Calculated properties

With PBEsol on HSE06 geometries, we obtain for yttrium on the zirconium site complexed with a hydrogen interstitial defect in m-zirconia (charge +1, spin 1/2, about C1 symmetry) (remark: a lower, rearranged state exists) a total spin population on the H atoms of 0.00 electrons, a total spin population on the O atoms of 1.03 electrons, a total spin population on the Y atoms of 0.01 electrons and a total spin population on the Zr atoms of -0.03 electrons.

Calculations on gaseous Bi(NH2)2 (name: diamidobismuth) with binary-encounter-Bethe (BEB) theory on G0W0 levels//ωB97X-D3(BJ) (remark: not checked against measurements) yield a total ionisation cross section σ_ion for 8 eV electrons of 0.221 Å², a total ionisation cross section σ_ion for 10 eV electrons of 0.780 Å², a total ionisation cross section σ_ion for 12 eV electrons of 1.69 Å², a total ionisation cross section σ_ion for 15 eV electrons of 3.29 Å², a total ionisation cross section σ_ion for 20 eV electrons of 5.69 Å² and a total ionisation cross section σ_ion for 30 eV electrons of 8.78 Å².

With harmonic transition-state theory on optB88-vdW//rev-vdW-DF2, we obtain for the reaction CH3CHCH2N(CH3)CH3* → CH3CHCHN(CH3)CH3* + H* on Al-terminated Ni2Al3(10-11) (remark: the same calculation in rev-vdW-DF2 missed its lab check on barriers) a log10 of the forward rate constant in s⁻¹ at 200 °C of 1.5, a log10 of the forward rate constant in s⁻¹ at 300 °C of 3.8, a log10 of the forward rate constant in s⁻¹ at 400 °C of 5.5 and a log10 of the reverse rate constant in s⁻¹ at 300 °C, per site at unit coverages of 1.2.

Calculations on interstitial H in amorphous In-Ta oxide (In:Ta = 5:1) with HISS (remark: a learned potential made the glass; not checked against measurements; in r2SCAN it would probably ionise first at most sites) yield a spread (1σ) over sites in the smallest single-hop diffusion barrier of H among the cations, charge state -1 of 0.27 eV.